Computed values

Within rev-vdW-DF2//r²SCAN+rVV10, the reaction Al(OiPr)3* → Al vacancy + Al(OiPr)3(g) at a top Al atom (originally bonded to 3 F and 3 O) on α-Al₂O₃(0001) slab with a fluorinated surface holding 10.2 F per nm² (with surface reconstruction, 1.37 nm² surface cell) (remark: not checked against measurements; the surface has many rebuilt forms, and lower ones may exist) is found to have an energy change on desorption of the etch product of 6.48 eV. Within PBEsol, the band of the Si-O stretch of OH bonded to Si (mixed with the motion of the slab's own bonds; the lower in wavenumber of 2 such; one mode per cell) at the reacting site after the step O-Ru(C5H5)* + H2O → O-Ru(OH)* + CpH (earlier: RuCp2 binds at O-H and loses Cp as CpH) on SiO₂(101) (α-cristobalite, 4.9 single silanols/nm²) (lateral cell size 1.6 nm²) (remark: not checked against measurements; the product may have lower forms) is found to have an absolute IR intensity A per cell (E-field perpendicular to the surface) of 3.4 km/mol. One triplet O2 molecule in B-doped silica glass with B/Si = 4/15 (simulated as Si₃₀B₈O₇₂) (at one cell's bottleneck, in a ring of 8 Si and 8 O atoms, centred 1.98 Å from the nearest atom of the undisturbed glass, closest contact O to B 2.60 Å, at the transition state) was studied in r²SCAN+rVV10 (remark: the glass is a bond-switching model; the search can miss sites where the gas takes an electron or reacts), where its ω_harm of the guest (highest mode, fixed host) equals 1630 cm⁻¹, its harmonic wavenumber ν̃ of the 2nd highest guest mode in a rigid glass matrix equals 250 cm⁻¹, its 3rd highest guest harmonic frequency in the frozen-host approximation equals 230 cm⁻¹, its 4th highest harmonic normal-mode frequency of the gas species with the glass network fixed equals 120 cm⁻¹ and its 5th highest harmonic normal-mode frequency of the gas species with the glass network fixed equals 110 cm⁻¹. parallel-stacked bilayer PbBr₂ of CdI₂ type with AbC–BcA layer sequence (stacking sequence read from the bottom up, capital letters denote anions) was studied in r²SCAN+rVV10 (remark: not checked against measurements), where its valence band edge Ev relative to the upper vacuum level (at fractional position 0.75 along the line from Γ to K) equals -7.196 eV, its VBM weight on layer 1 from the bottom equals 50 %, its VBM weight on layer 2 from the bottom equals 50 %, its energy of the conduction band bottom at the zone centre with the top-side vacuum level set to zero equals -4.099 eV, its CBM weight on layer 1 from the bottom equals 50 % and its CBM weight on layer 2 from the bottom equals 50 %.